DFT results

| Compound | System | Method | Remark | Barrier to reach the tetragonal phase [meV per formula unit] |
|---|---|---|---|---|
| polar orthorhombic (Pca21) ZrO2 with C on 3.12% of the anion sites and compensating vacancies on 3.12% of the O sites | stress-free, Zr32C2O60 cell, uniform polarization reversal through the tetragonal structure | r²SCAN+rVV10 | not checked against measurements; the reversed state isn't stable | 14.3 |
| polar orthorhombic (Pca21) ZrO$_2$ with Al on 12.5% of the cation sites and compensating vacancies on 3.12% of the O sites | (001) film at -2% biaxial strain, one quasi-random Zr28Al4O62 cell, uniform polarization reversal through the tetragonal structure | HSE06 on r²SCAN+rVV10 geometries | not checked against measurements; the polar phase is strongly distorted; the reversed state isn't stable | 8.6 |